DFT results

Crystal, Symmetry, Theory, Valence-band spin splitting [meV], Valence-band spin-splitting coefficient α [eV Å], SOC-induced conduction-band spin splitting [meV], Coefficient α of the linear-in-k spin splitting in the conduction band [eV Å]
Tl₂ScInBr₆, R3̄, r2SCAN+SOC, 0.00, 0.00, 0.00, 0.00
YVSe4, P-1, r2SCAN+SOC, 0.00, 0.00, 0.00, 0.00
AgVWO6, P-31c, r2SCAN+SOC, 0.00, 0.00, 0.00, 0.00
RbCaZnCl₅, C2/c, r2SCAN+SOC, 0.00, 0.00, 0.00, 0.00
KHf₂N₃, Cmcm, r2SCAN+SOC, 0.00, 0.00, 0.00, 0.00
BaLaTcN₄, P2₁/m, r2SCAN+SOC, 0.00, 0.00, 0.00, 0.00
CsCuCl₆, P1̄, r2SCAN+SOC, 0.00, 0.00, 0.00, 0.00
C₁₆H₁₄CdN₄O₂Se₂, P2₁/c, r2SCAN+SOC, 0.00, 0.00, 0.00, 0.00